DFT results

Cd2LaPt (space group Cmcm) by DFT (r2SCAN) → volume 23.3 Å³ per atom